First-principles data

formula & symmetry & case & theory & result \\
\hline
orthorhombic Cs2RbMnO4 & Imm2 & ++− spin pattern & DFT-r2SCAN & net magnetic moment 0.08 μB/atom \\
trigonal Nb4Mo2C3 & P3m1 & - & PET-OMat-S (machine-learned potential) & bulk modulus 226 GPa \\